{"compound": "amorphous SiO2 on monolayer MoS2", "system": "S atom (bonded to 1 F at 1.57 Å and 3 Mo at 2.33 to 2.34 Å; bonded to the added F; 1.8 Å into the monolayer MoS2 from the interface) at an S vacancy with added 2 F (charge +2; 1.2 Å into the monolayer MoS2 from the interface) in a stack", "method": "HSE06 on HSE06+D3(BJ) geometries", "remark": "one small model of the interface", "intrinsic-atomic-orbital (IAO) charge of S (ground state) [e]": 0.61}
{"compound": "amorphous HfO2 on monolayer WS2", "system": "S atom (bonded to 3 W at 2.36 to 2.38 Å; 3.2 Å from the defect's centre; 1.4 Å into the monolayer WS2 from the other interface) at an S vacancy (charge -1; spin moment 1 μB; 1.5 Å into the monolayer WS2 from the interface) in a stack", "method": "HSE06 on HSE06+D3(BJ) geometries", "remark": "one small model of the interface", "intrinsic-atomic-orbital (IAO) charge of S (ground state) [e]": -0.18}
{"compound": "SiO2/Si(001)", "system": "added S atom (bonded to 2 Si at 2.15 to 2.18 Å with an angle of 89°; 0.7 Å into the amorphous SiO2 from the interface) at a Si dangling bond (backed by three Si, a model of the Pb1 centre) with added S (charge +1; at the interface) in a stack", "method": "HSE06", "remark": "one small model of the interface", "intrinsic-atomic-orbital (IAO) charge of S (ground state) [e]": -0.37}